formula, system, theory, remark, computed centre of gravity of the majority-spin impurity band in the band gap above the top of the valence band [eV], "computed bottom of the majority-spin impurity band in the band gap, measured from the valence band maximum [eV]", computed upper limit of the majority-spin band of impurity gap states above the valence-band maximum (VBM) [eV], electron occupancy of the in-gap impurity band in the majority-spin channel [%], projection of the spin-up (majority) in-gap impurity band onto the Fe atom [%], total projected weight on Fe's neighbors of the in-gap impurity states in the majority spin channel [%]
2H-WSe2 (P63/mmc) with Fe on 4.17% of the W sites (6.7×10²⁰ cm⁻³), "bulk layered crystal, periodic array of neutral dopants, at the undoped r2SCAN+rVV10 lattice, site symmetry -6m2, no spin-orbit coupling", LAK on r2SCAN+rVV10 geometries, "not checked against measurements; another form is close in energy, and other methods may prefer it; the valence band edge is ill-defined", 0.64, 0.50, 0.84, 0.0, 5, 13